| Crystal | Space group | System | Functional | Substitution energy [eV] |
|---|---|---|---|---|
| In6P2AsSb3 | Pmm2, No. 25 | cadmium incorporated on the indium sublattice (Cd_{In}) (site 6 of 6), substitution level 1/12 | DFT-PBEsol | 0.5 |